1. KSnAs (P63mc), (10-10) surface, 3.6 Å film: DFT (PBEsol) surface energy σ 0.44 J/m2